First-principles data

Task: estimate the r2SCAN+D3(BJ) result for AsP3Te6 (space group Cm, no. 8).
Answer: mean distance from As to its 3 nearest neighbours 2.670 Å and mean distance from P to its 3 nearest neighbours 2.655 Å

Q: What does DFT-LDA give for Cu2ZnGeTe4 (space group I-4) (+1% biaxial strain in the (110) plane)?
A: The calculated band gap is 0.00 eV.

Task: estimate the PET-OMAD-S (machine-learned potential) result for Be3Mg2S2Se3 (space group R3m, no. 160).
Answer: formation energy -0.99 eV/atom

Q: What does r2SCAN+D3(BJ) give for SiSe2 (space group Ibam) (remark: doubtful: it relaxed to a cell whose proportions differ from the given one's by over 8%)?
A: The calculated smallest direct gap is 2.301 eV.

Task: estimate the vdW-DF2 result for Ba2LaSe6Ta (space group R-3, no. 148).
Answer: elastic constant C44 4.34 GPa

Task: estimate the HISS+SOC result for Cl4Cu2Zn (space group I-42m, no. 121).
Answer: mean electron effective mass 0.38 m_e

Q: What does rSCAN give for AlGa3In2P4Sb2 (space group Cm, no. 8) (remark: doubtful: it includes the strain energy of another functional's geometry)?
A: The energy of mixing from InGa2P2Sb and InAl2P2Sb in the Cm structure is 11.91 meV/atom.

Q: What does r2SCAN+rVV10 give for BaN2Ti (space group P4/nmm, no. 129) (remark: doubtful)?
A: The mean electron effective mass is 0.30 m_e.

Task: estimate the r2SCAN+SOC result for NbZr3Ti2N6 (space group P-3m1).
Answer: density of states within about 0.4 eV of the Fermi level 0.385 states/eV per atom

Task: estimate the DFT (PBEsol) result for Pt2Mo-type MoNi2 (space group Immm) (remark: without LO-TO splitting).
Answer: highest zone-center phonon frequency 260 cm-1

Task: estimate the r2SCAN meta-GGA result for AlPtTi6 (space group Pm-3, no. 200).
Answer: electron-phonon coupling constant λ 0.719 and electrons' mean free path at 300 K 1.605 nm

Q: What does DFT (PBEsol) give for W7Ir (space group Pm-3) (remark: without LO-TO splitting)?
A: The highest zone-center phonon frequency is 254 cm-1.

Task: estimate the r2SCAN meta-GGA result for KLi2O3PS (space group Cm, no. 8).
Answer: static dielectric constant 8.0

Task: estimate the DFT-LDA result for HITeTi (space group R3m, no. 160).
Answer: formation energy -0.83 eV/atom

Task: estimate the r2SCAN+rVV10 result for Co2Ge2Zr (space group I4/mmm, no. 139) (+0.8% biaxial strain parallel to (110)).
Answer: density of states within about 0.2 eV of the Fermi level 0.520 states/eV per atom, energy relative to the unstrained cell 2.057 meV/atom and mean in-plane stress, positive in tension 2.814 GPa

Task: estimate the DFT (PBEsol) result for IrRbS2 (space group R3m, no. 160).
Answer: static dielectric constant 10.8